Simulation summary

InGaZnO4 in a low-density amorphous state at 4.75 g/cm³, O atom (bonded to 1 In and 2 Ga; 3.15 Å from the defect) at interstitial H (charge -1; as a hydroxyl; nearest metals Zn at 2.4 Å, Zn at 2.4 Å, Zn at 2.5 Å, Zn at 2.5 Å and Ga at 2.6 Å) by HSE06 on r2SCAN geometries (remark: such values missed their lab check; a learned potential made the glass; it may ionize in a larger cell; metals trap two of the electrons, and in HSE06 such forms are almost never as stable as charge +1) → ¹⁷O QCC (C_Q) 4.13 MHz